Simulation summary

We ran r²SCAN with semicore states on an O atom (bonded to 2 In and 1 Ga at 1.84 to 2.10 Å) in amorphous InGaZnO4 of low density (4.75 g/cm³) (defect-free, quenched sample 3) (remark: such values missed their lab check; a learned potential made the glass) and found that its ¹⁷O NMR quadrupolar coupling parameter C_Q is 4.56 MHz.